Calculated properties

According to r2SCAN+U shifted to the HSE06 gap, orthorhombic Na₄Ni(P₂O₇)F₂ (Imma, No. 74) has a static index of refraction (electronic only) of 1.51, a high-frequency dielectric constant ε_∞ of 2.27, an index of refraction n for 589 nm light of 1.52, an optical anisotropy Δn in the long-wavelength limit of 0.009, an optical birefringence at 589 nm of 0.009 and a ν_d of 70.
At the r2SCAN+U+rVV10 shifted to the HSE06 gap level, monoclinic KScCrBr₆ (C2/c, No. 15) shows a static index of refraction (electronic only) of 1.81, a high-frequency dielectric constant ε_∞ of 3.26, an index of refraction n for 589 nm light of 1.85, an optical anisotropy Δn in the long-wavelength limit of 0.062, an optical birefringence at 589 nm of 0.075 and a ν_d of 24.
At the r2SCAN+rVV10 shifted to the HSE06 gap level, triclinic Cs₂LiNp₃S₈ (P1, No. 1) shows a static index of refraction (electronic only) of 2.34, a high-frequency dielectric constant ε_∞ of 5.49, an index of refraction n for 589 nm light of 2.33, an optical anisotropy Δn in the long-wavelength limit of 0.413, an optical birefringence at 589 nm of 0.748 and a threshold energy for direct absorption of 1 per micrometer of 1.52 eV.
According to r2SCAN shifted to the HSE06 gap, CuCrZrS4 (P2) has a static index of refraction (electronic only) of 3.20, a high-frequency dielectric constant ε_∞ of 10.2, an index of refraction n for 589 nm light of 4.04, an optical anisotropy Δn in the long-wavelength limit of 0.203, an optical birefringence at 589 nm of 0.314 and a threshold energy for direct absorption of 1 per micrometer of 1.66 eV.
According to r2SCAN shifted to the HSE06 gap, InSbO4 (P21/c) has a static index of refraction (electronic only) of 1.95, a high-frequency dielectric constant ε_∞ of 3.81, an index of refraction n for 589 nm light of 2.00, an optical anisotropy Δn in the long-wavelength limit of 0.074, an optical birefringence at 589 nm of 0.066 and a threshold energy for direct absorption of 1 per micrometer of 3.35 eV.
At the r2SCAN+rVV10 shifted to the HSE06 gap level, rhombohedral Bi₂S₃ (bismuth trisulfide) (R3̄c, No. 167) shows a static index of refraction (electronic only) of 3.41, a high-frequency dielectric constant ε_∞ of 11.6, an index of refraction n for 589 nm light of 4.32, an optical anisotropy Δn in the long-wavelength limit of 0.073, an optical birefringence at 589 nm of 0.297 and a threshold energy for direct absorption of 1 per micrometer of 1.83 eV. Measurements on Bi2S3 (orthorhombic, Pnma) find an electronic permittivity of 10.9.
At the r2SCAN shifted to the HSE06 gap level, RbMgAlS3 (Cmcm) shows a static index of refraction (electronic only) of 1.99, a high-frequency dielectric constant ε_∞ of 3.95, an index of refraction n for 589 nm light of 2.04, an optical anisotropy Δn in the long-wavelength limit of 0.052, an optical birefringence at 589 nm of 0.059 and a ν_d of 26.
According to r2SCAN shifted to the HSE06 gap, Ba2Cu(PO4)2 (C2/m) has a static index of refraction (electronic only) of 1.63, a high-frequency dielectric constant ε_∞ of 2.67, an index of refraction n for 589 nm light of 1.65, an optical anisotropy Δn in the long-wavelength limit of 0.068, an optical birefringence at 589 nm of 0.085 and a ν_d of 44.